Calculated properties

| compound | functional | interface spacing [angstrom] |
|---|---|---|
| NiAl(110)/TiO2-ended SrTiO₃(001) interface | r2SCAN+rVV10 | 2.05 |
| Rh(001)/CaF₂(111) interface | r2SCAN+rVV10 | 2.39 |
| Tl(0001)/HfSiO₄(101) interface | r2SCAN+rVV10 | 2.63 |
| Pt(111) on BaO-ended BaZrO3(001) (cubic perovskite structure) | r2SCAN+rVV10 | 2.52 |